At the rev-vdW-DF2 level, CF2 adsorbed on Ir(211) (remark: this method missed its lab check) shows an energy of formation from HF(g), CH₄(g) and H₂(g) of 1.32 eV.
According to RPBE//rev-vdW-DF2, CCHC on Al-terminated Al₃Ti(110) (remark: the same calculation in rev-vdW-DF2 missed its lab check) has a formation energy relative to CH₄(g) and H₂(g) of 5.06 eV.